Calculated properties

formula  symmetry  case  functional  remark  result
h-boron nitride  P6_3/mmc, hexagonal  nearest-neighbor B_N–Be_B pair, at the measured lattice, charge 0, spin 1/2, about Cs symmetry, nucleus: N with 3 B at 1.45 to 1.47 Å, 2.51 Å from the atom with the most spin, mean of 2 alike  DD-PBE0 on HSE06 geometries  -  isotropic ¹⁴N hyperfine coupling a 0.04 MHz; axial ¹⁴N hyperfine coupling b (A∥ = a + 2b) 1.01 MHz; net spin on the atom (in its Voronoi cell) 0.016 electrons
ordered Hf0.5Zr0.5O2  P-1, triclinic  Pd_Zr, an ordered alloy  DD-RSH-CAM  less sure for a partly filled d or f shell  transition level above valence band (-3/-4) 6.08 eV; transition level below conduction band (-3/-4) 0.45 eV
the gas-phase silylation Co(EtCp)2 + SiH4 → Co(EtCp)(SiH3) + EtCpH  -  EtCpH: 1-ethylcyclopentadiene  PBE0-D3(BJ)//ωB97X-D3(BJ)  not checked against measurements  activation enthalpy at 298 K (from separated reactants, quartet path) 140.1 kJ/mol
amorphous In-Ga-Zn-O (In:Ga:Zn = 1:4:1)  -  O atom (bonded to 1 In and 2 Ga at 1.86 to 2.06 Å), defect-free, quenched sample 3  r2SCAN  such values missed their lab check; a learned potential made the glass  quadrupole coupling C_Q of ¹⁷O 4.18 MHz; field-gradient asymmetry η 0.60
(-111) surface of HfF4  -  ligand transfer F* + SiCl2(CH3)2 → Cl* + SiFCl(CH3)2, which hands Cl to a top Hf atom (originally bonded to 6 F), 1.78 nm² cell  transition-state theory on rev-vdW-DF2//r2SCAN+rVV10  r2SCAN+rVV10 missed its lab check on barriers  log10 of the rate of crossing the barrier in s⁻¹ (from the gas at 1 Torr, per free site, 150 °C) -2.9; log10 of the rate of crossing the barrier in s⁻¹ (from the gas at 1 Torr, per free site, 250 °C) -2.5; log10 of the rate of crossing the barrier in s⁻¹ (from the gas at 1 Torr, per free site, 350 °C) -2.2; log10 of the rate constant of crossing the barrier in s⁻¹ (from the adsorbed state, 150 °C) 5.9; log10 of the rate constant of crossing the barrier in s⁻¹ (from the adsorbed state, 250 °C) 7.1; log10 of the rate constant of crossing the barrier in s⁻¹ (from the adsorbed state, 350 °C) 7.9
reaction of WOCl3F with HCl to form WOCl4 and HF in the gas phase  -  -  PW6B95-D3(BJ)//ωB97X-D3(BJ)  the same calculation in ωB97M-V missed its lab check on activation energies  activation enthalpy at 298 K (from separated reactants, singlet path) 42.9 kJ/mol
gaseous SiH2(NsBu2)  -  name: (di-sec-butylamido)dihydridosilicon  G0W0@ωB97X-D3(BJ)//ωB97X-D3(BJ)  not checked against measurements  binding energy of occupied level 19 (counted from the highest, with levels of like energy grouped) 16.2 eV; binding energy of occupied level 20 (counted from the highest, with levels of like energy grouped) 17.1 eV; binding energy of occupied level 21 (counted from the highest, with levels of like energy grouped) 18.7 eV; binding energy of occupied level 22 (counted from the highest, with levels of like energy grouped) 19.5 eV; binding energy of occupied level 23 (counted from the highest, with levels of like energy grouped) 20.7 eV; binding energy of occupied level 24 (counted from the highest, with levels of like energy grouped) 21.2 eV
orthorhombic iridium monosilicide  Pnma, orthorhombic  Ru_Si, rich limits set by the pure elements or spontaneous vacancies, ignoring other compounds  RPBE on r2SCAN geometries  not checked against measurements  solution energy (Ir-rich, Ru from bulk Ru) 2.02 eV; solution energy (Si-rich, Ru from bulk Ru) 3.35 eV
cubic nickel monoaluminide  Pm-3m, cubic  complex of substitutional Ru_Ni with off-centre O_Ni, CsCl type structure, 108-site supercell, 4.91 Å apart, on lattice sites 4.05 Å apart, sharing no host neighbours, O beside 4 Al and 1 Ni  r2SCAN  not checked against measurements; may include binding to the vacancy beside O  binding energy (positive if they attract) 0.049 eV
amorphous oxide of Ga and Zn in the atomic ratio 5:1  -  Ga atom (bonded to 5 O at 1.84 to 2.03 Å), defect-free, quenched sample 5  HSE06 on r2SCAN geometries  such values missed their lab check; a learned potential made the glass; the sign means little, as η is near 1  quadrupole coupling C_Q of ⁷¹Ga -14.5 MHz
Cl-loss channel forming Nb(SiH3)Cl3⁻ in DEA to gaseous Nb(SiH3)Cl4  -  -  CCSD(T)//ωB97X-D3(BJ)  not checked against measurements  thermochemical threshold energy at 0 K 0.76 eV
TaC  Fm-3m  free-standing 1.34 nm thick (100) film, 6 atomic layers, 300 K, current along [001]  RPBE on rescaled r2SCAN geometries  not checked against measurements  ballistic conductance per width (Fermi level shifted by -0.2 eV) 14.4 G₀/nm; ballistic conductance per width (Fermi level shifted by -0.1 eV) 14.7 G₀/nm; ballistic conductance per width (Fermi level shifted by +0.1 eV) 15.2 G₀/nm; ballistic conductance per width (Fermi level shifted by +0.2 eV) 16.5 G₀/nm
cubic zirconium nitride  Fm-3m, cubic  Ta randomly substituted for Zr, 2.9 per 100 lattice sites, or 6% of the Zr sites  PBEsol  -  shortest distance from Ta to the nearest Ta 3.15 Å; shortest distance from Ta to the nearest Zr 3.16 Å; shortest distance from Ta to the nearest N 2.21 Å; shortest distance from Zr to the nearest Zr 3.18 Å; shortest distance from Zr to the nearest N 2.25 Å; shortest distance from N to the nearest N 3.06 Å
initially bare monoclinic HfO2(-111), then modified (O replaced by 2 Br: 3.1 per nm²)  -  recoil ejection of HfBr from the surface, kick along the outward normal to the group HfBr as a whole with ligands that it shared with its neighbours, which has 4 Hf-O, 1 Hf-Br and 1 Br-Hf bonds to the surface and whose Hf lies 2.50 Å below the highest atom, 1.31 nm² cell at 0 K  r2SCAN  on a coarse k-mesh that may miss the band edges  theoretical band gap of the slab (before the kick) 3.29 eV
amorphous In-Ga-Zn-O (In:Ga:Zn = 3:1:2)  -  O atom (bonded to 2 In, 1 Ga and 1 Zn; 3.72 Å from the defect) at interstitial H (charge +1; as a hydroxyl; nearest metals Zn at 2.4 Å, In at 2.5 Å, Zn at 2.7 Å, In at 2.8 Å and Ga at 2.8 Å)  r2SCAN  such values missed their lab check; a learned potential made the glass  quadrupole coupling C_Q of ¹⁷O 4.41 MHz; field-gradient asymmetry η 0.72
interstitial C near the interface of HfO2/SiO2 on Si(001) (model 2)  -  0.1 Å into the amorphous SiO2 from interface 3, the second interface of SiO2 with HfO2, bonded to 2 O + 1 Si at charge +2, bonded to 1 Hf + 1 O + 1 Si at charge -1  TASK  one site in one model; shallow levels aren't counted; includes a wider rearrangement of the stack  stable charge with the Fermi level at the VBM of Si 2 e; stable charge with the Fermi level at the CBM of Si -1 e
O vacancy near the SiO2/Al0.25Ga0.75N interface, polar faces of Al0.25Ga0.75N  -  1.1 Å into the amorphous SiO2 from interface 2, the N face, (000-1), of Al0.25Ga0.75N against SiO2, total charge 0, reaction: Si-Si + H2O → Si-OH + H-Si  r2SCAN+rVV10  one path at one site in one model; the bonds that change differ from those named; an end point may not be fully relaxed; the path dips below its end; the reactants have a lower arrangement; not checked against measurements  reaction energy (final less initial state) 0.11 eV
monoclinic gallium oxide  -  nearest-neighbor C_O–Zn_Ga pair, charge 0, spin 1/2, on the Ga site with 4 O at a mean 1.84 Å and the O site with 3 Ga at a mean 1.87 Å, about C1 symmetry, nucleus: Zn with 3 O at 1.88 to 1.95 Å and 1 C at 2.15 Å, part of the defect, 2.15 Å from the atom with the most spin  PBEsol on HSE06 geometries  the isotropic part lacks core polarization  isotropic ⁶⁷Zn hyperfine coupling a 74.5 MHz; axial ⁶⁷Zn hyperfine coupling b (A∥ = a + 2b) 12.4 MHz
amorphous Ga-Zn oxide (Ga:Zn = 1:2)  -  Zn atom (bonded to 4 O; 3.86 Å from the defect) at an O vacancy holding one H (charge +1; as H on metal; the missing O was bonded to 4 Zn; nearest metals Zn at 1.7 Å, Zn at 2.0 Å, Zn at 2.2 Å, Zn at 2.7 Å and Zn at 3.2 Å)  r2SCAN  not checked against measurements; a learned potential made the glass; without the cell's charged background, about 0.2 eV higher per unit of positive charge; with the core hole its sign may differ  initial-state Zn 1s binding-energy shift (relative to its element's mean in the defect-free film) 0.21 eV; initial-state Zn 1s binding-energy shift (relative to the same atom without the defect) -0.01 eV
zinc-blende GaSb  F-43m  Nb on Ga's site  r2SCAN+rVV10 with HSE06 band edges  -  only stable charge 0.00 e
theta-Al2O3  C2/m  F on O's site next to Ga on Al's site, in its lowest form at each charge  DD-r2SCAN  not checked against measurements  lowest principal value of the elastic dipole (positive if it expands the crystal) (charge -1, Fermi level at the valence band top) 6.7 eV; middle principal value of the elastic dipole (positive if it expands the crystal) (charge -1, Fermi level at the valence band top) 9.4 eV; highest principal value of the elastic dipole (positive if it expands the crystal) (charge -1, Fermi level at the valence band top) 12.7 eV
a bilayer of GaSe-type GaInSe2 (Se-Ga-In-Se from the bottom) in AbbA BaaB stacking  -  sites lettered from the bottom, anions in capitals  optB86b-vdW  not checked against measurements  electrostatic potential step (vacuum above minus below) -401.0 mV; interlayer shear mode of rigid layers 12.1 cm-1; interlayer breathing mode of rigid layers 24.8 cm-1
Al2O3/Al0.25Ga0.75N(0001)  -  Al atom (bonded to 5 O at 1.80 to 2.08 Å; 1.9 Å from the defect's centre; 2.9 Å into the amorphous Al2O3 from the interface at the Ga face (0001) of Al0.25Ga0.75N) at an O vacancy (charge 0; 3.0 Å into the amorphous Al2O3 from the interface at the Ga face (0001) of Al0.25Ga0.75N) in a stack  HSE06 ΔSCF  atoms' shifts narrowly missed their lab check; one small model of the interface; the glass has partly ordered; the frozen core made Al's shifts 12% off in test molecules  core-level Al 2p binding-energy shift (relative to the same atom without the defect) -0.70 eV
aqueous-phase reaction between H2O2 and SiH2(OH)2 forming H2O and SiH(OH)3  -  undissociated molecules at 1 mol/L in pure water, no explicit solvent  ωB97M-V/C-PCM//B3LYP-D4  checked against only a few measurements  Gibbs energy of reaction at 25 °C -446.6 kJ/mol
amorphous oxide of In and Ga in the atomic ratio 1:2  -  Ga atom (bonded to 4 O; 3.16 Å from the defect) at interstitial H (charge -1; as H on metal; nearest metals In at 1.8 Å, In at 2.0 Å, Ga at 2.7 Å, Ga at 2.9 Å and Ga at 3.0 Å)  r2SCAN  such values missed their lab check; a learned potential made the glass; usually not the lowest form at this charge  quadrupole coupling C_Q of ⁷¹Ga 13.8 MHz; field-gradient asymmetry η 0.17
tetragonal Hf0.5Zr0.5O2:Y,V (P42/nmc, 9.38% Y and 9.38% V relative to all cations)  -  stress-free, one quasi-random Hf13Zr13Y3V3O64 cell  r2SCAN+rVV10  -  mean Born effective charge of Y 4.06 e; mean Born effective charge of Hf 5.36 e; mean Born effective charge of Zr 5.43 e; mean Born effective charge of V 4.96 e; mean Born effective charge of O -2.61 e
H-covered Si(001)-2×1, strained by −1.5% in its plane  -  neutral In atom on Si's site, 2.29 nm² cell  HSE06-D3(BJ)//r2SCAN+rVV10  its k-points omit Γ, so the gap may be too wide  theoretical gap of the thin slab with its surface states (with In in the top atomic layer, without that site's H) 1.62 eV; highest occupied level of the slab (with In in the top atomic layer, without that site's H, relative to vacuum) -5.08 eV; lowest unoccupied level of the slab (with In in the top atomic layer, without that site's H, relative to vacuum) -3.46 eV
substitutionally W-doped Zn2SnO4 (P4122) (25% of Sn sites, 3.1×10²¹ cm⁻³)  -  periodic array of neutral dopants, at the undoped r2SCAN lattice, no spin-orbit coupling  LAK on r2SCAN geometries  the same calculation in HSE06 missed its lab check; dopant states pin the Fermi level, so the carrier count is an estimate  theoretical change in the band gap on doping (between the host-like band edges) 0.303 eV
wurtzite beryllium oxide  -  Pt_i  HSE06  a lower state may be missing; this method missed its lab check on levels  emission width at 300 K (electron capture at charge +1) 0.83 eV
adsorbed CH2C(C)O → adsorbed CH2CC + adsorbed O on η2-CuAl(001) with Al/Cu termination, lattice axes labelled so that b < c < a  -  -  r2SCAN+rVV10//rev-vdW-DF2  the same calculation in rev-vdW-DF2 missed its lab check; the surface itself rearranges  activation barrier from the adsorbed reactant 1.41 eV
Ru48W12N40 as a non-crystalline solid  -  melt-quenched  PBEsol  a learned potential made the glass  shortest distance from W to the nearest W 2.78 Å; shortest distance from W to the nearest N 1.84 Å; shortest distance from W to the nearest Ru 2.47 Å; shortest distance from N to the nearest N 2.42 Å; shortest distance from N to the nearest Ru 1.86 Å; shortest distance from Ru to the nearest Ru 2.35 Å
hydrolysis of the Si–Br bond in Si(SiH3)3–Br (a cluster model of halogen-etched silicon) in aqueous solution  -  no further explicit waters, etchant at 1 mol/L, direct path with no adduct  DLPNO-CCSD(T)/CBS//B3LYP-D4 plus ωB97M-V/SMD solvation  this method missed its lab check; no saddle was found, so a constrained structure stands in for it  Gibbs energy of the transition state relative to the separated reactants (Si-O forms and Si-Br breaks, 25 °C) 117.4 kJ/mol